Task: estimate the GGA-PBE result for a (11-20) slab of rhombohedral indium gallium oxide (InGaO3) [R3c] (5.3-Å-thick slab) (remark: doubtful: it includes the strain energy of another functional's geometry).
Answer: surface energy γ 0.96 J/m2

Task: estimate the GGA-PBEsol result for the (10-10) surface of Sn3SeTe2 [P-3m1] (11.4 Å film).
Answer: surface energy γ 0.41 J/m2

Task: estimate the GGA-PBEsol result for a (100) slab of MnP-type NiGe (10.6-Å-thick slab).
Answer: surface energy γ 2.03 J/m2

Task: estimate the SevenNet-l3i5 (machine-learned potential) result for a (010) slab of orthorhombic scandium indium nitride (Sc4InN5) [Immm] (9.0-Å-thick slab).
Answer: surface energy γ 0.96 J/m2

Q: What does PET-MAD-S 1.6 (machine-learned potential) give for a (110) slab of orthorhombic indium gallium nitride (InGa2N3) [Cmc21] (9.9-Å-thick slab)?
A: The surface energy γ is 1.71 J/m2.

Task: estimate the r2SCAN+D3(BJ)-ATM result for the (110) surface of TiAgAl2 [P4/mmm] (6.1 Å film).
Answer: surface energy γ 1.71 J/m2

Q: What does PET-OMat-S (machine-learned potential) give for a (10-10) slab of hexagonal hafnium sulfide (Hf2S) [P63/mmc] (5.9-Å-thick slab)?
A: The surface energy γ is 1.86 J/m2.

Task: estimate the PET-OMat-S (machine-learned potential) result for a (100) slab of orthorhombic Cu-Al compound Cu3Al [Pmmn] (8.5-Å-thick slab).
Answer: surface energy γ 1.38 J/m2

Task: estimate the MACE-MPA-0 (machine-learned potential) result for the (10-10) surface of HfNb2CN2 [P-3m1] (8.2 Å film).
Answer: surface energy γ 2.17 J/m2

Q: What does r²SCAN give for a (100) slab of tetragonal yttrium cobalt germanide (YCo2Ge2) [I4/mmm] (7.8-Å-thick slab) (remark: doubtful: it includes the strain energy of another functional's geometry)?
A: The surface energy γ is 1.96 J/m2.

Q: What does GGA-PBEsol give for a (11-20) slab of w-BN (7.6-Å-thick slab)?
A: The surface energy γ is 2.56 J/m2.

Task: estimate the SevenNet-0 (machine-learned potential) result for a (100) slab of monoclinic Fe-Co compound FeCo4 [C2/m] (3.6-Å-thick slab).
Answer: surface energy γ 2.18 J/m2

Experimentally, InP (F-43m) has a surface energy of 0.86 J/m² (single crystal, (110) face, indentation bend fracture).
Task: estimate the MACE-MPA-0 (machine-learned potential) result for a (001) slab of rock-salt InP (8.2-Å-thick slab).
Answer: surface energy γ 0.29 J/m2

Q: What does rigid-ion Morse (force field) give for a (100) slab of tetragonal GeSiO4 [P-421m] (6.5-Å-thick slab)?
A: The surface energy γ is 1.90 J/m2.

Task: estimate the SCAN result for a (001) slab of rock-salt RbBr (17.0-Å-thick slab) (remark: doubtful: it includes the strain energy of another functional's geometry).
Answer: surface energy γ 0.12 J/m2

Q: What does GGA-PBE give for a (11-20) slab of rhombohedral Ni-Al compound NiAl [R-3m] (5.5-Å-thick slab)?
A: The surface energy γ is 1.65 J/m2.

Q: What does PET-MAD-S 1.6 (machine-learned potential) give for a (010) slab of orthorhombic yttrium scandium indium nitride (YScInN3) [Imm2] (9.5-Å-thick slab)?
A: The surface energy γ is 1.09 J/m2.

Task: estimate the MACE-MPA-0 (machine-learned potential) result for the (110) surface of NbCoPb [F-43m] (4.2 Å film).
Answer: surface energy γ 1.24 J/m2

Q: What does vdW-DF-cx give for a (001) slab of altaite (PbTe) (6.4-Å-thick slab) (remark: doubtful: it includes the strain energy of another functional's geometry)?
A: The surface energy γ is 0.31 J/m2.

Q: What does SevenNet-l3i5 (machine-learned potential) give for a (11-20) slab of rhombohedral indium aluminum oxide (InAlO3) [R3c] (10.2-Å-thick slab)?
A: The surface energy γ is 1.19 J/m2.

Task: estimate the DFT-LDA result for the (100) surface of alpha-KHF2 [I4/mcm] (8.2 Å film).
Answer: surface energy γ 0.36 J/m2

Q: What does r2SCAN+rVV10 give for the (111) surface of antifluorite Rb2Se [Fm-3m] (9.2 Å film) (remark: doubtful: it includes the strain energy of another functional's geometry)?
A: The surface energy γ is 0.21 J/m2.

Q: What does GGA-PBE give for a (11-20) slab of trigonal Si2CGe [P3m1] (5.1-Å-thick slab) (remark: doubtful: it includes the strain energy of another functional's geometry)?
A: The surface energy γ is 0.57 J/m2.

Q: What does GGA-PBEsol give for a (11-20) slab of trigonal Si3C [P3m1] (3.4-Å-thick slab) (remark: doubtful: it includes the strain energy of another functional's geometry)?
A: The surface energy γ is 0.70 J/m2.

Task: estimate the MEAM (force field) result for a (11-20) slab of trigonal Co-Pd compound Co2Pd [P-3m1] (6.4-Å-thick slab).
Answer: surface energy γ 2.07 J/m2

Task: estimate the PET-MAD-S 1.6 (machine-learned potential) result for the (0001) surface of WCoAl [P3112] (6.4 Å film).
Answer: surface energy γ 1.92 J/m2

Q: What does GGA-PBE give for the (010) surface of Ti2SiGe [C2/m] (7.3 Å film)?
A: The surface energy γ is 1.60 J/m2.

Q: What does GGA-PBEsol give for a (010) slab of orthorhombic W-Mo compound WMo [Cmmm] (4.4-Å-thick slab)?
A: The surface energy γ is 3.20 J/m2.

Q: What does PET-MAD-S 1.6 (machine-learned potential) give for a (0001) slab of rh-In2O3 (9.7-Å-thick slab)?
A: The surface energy γ is 1.39 J/m2.

Task: estimate the GGA-PBEsol result for a (100) slab of η2-CuAl (18.7-Å-thick slab).
Answer: surface energy γ 1.57 J/m2

Task: estimate the GGA-PBEsol result for a (11-20) slab of trigonal tantalum tungsten nitride (TaWN2) [P3m1] (4.6-Å-thick slab) (remark: doubtful: it includes the strain energy of another functional's geometry).
Answer: surface energy γ 1.67 J/m2

Q: What does GGA-PBEsol give for a (010) slab of orthorhombic zinc chloride (ZnCl2) [Pna21] (7.8-Å-thick slab)?
A: The surface energy γ is 0.27 J/m2.